Simulation summary

With r²SCAN+rVV10, we obtain for MoPdTe4 (#8) a formation energy from the elements of -0.17 eV per atom.
With r²SCAN+SOC, we obtain for SrAu4As4 (#87) (remark: doubtful: it includes the strain energy of another functional's geometry) a formation energy from the elements of -0.33 eV per atom.
With PBEsol, we obtain for Sr3Ag2Zn2As4 (P-3m1) a formation energy from the elements of -0.71 eV per atom.
With r2SCAN, we obtain for ordered Ta0.25Nb0.75N (#8) (remark: doubtful) a formation energy from the elements of -1.34 eV per atom.
Calculations on ReW3S7Te (#156) with LDA (remark: doubtful: it includes the strain energy of another functional's geometry) yield a formation energy from the elements of -0.72 eV per atom.
Calculations on Nb4Co3Ni3Ti2 (Pm) with PBEsol yield a formation energy from the elements of -0.27 eV per atom.
With r²SCAN+D3(BJ), we obtain for ordered Mg0.5Cd0.5GeO2 (#25) a formation energy from the elements of -1.46 eV per atom.
With AM05, we obtain for CuCaAlSe3 (#8) a formation energy from the elements of -0.91 eV per atom.
With PBEsol, we obtain for KTmS2 (R-3m) a formation energy from the elements of -1.73 eV per atom.
Calculations on NaSrHfNbO6 (#216) with SCAN yield a formation energy from the elements of -3.27 eV per atom.
With SevenNet-0 (machine-learned potential), we obtain for Be3HgS4 (#215) a formation energy from the elements of -0.71 eV per atom.
Calculations on Ag12In3Au (Fmm2) with r2SCAN yield a formation energy from the elements of -0.05 eV per atom.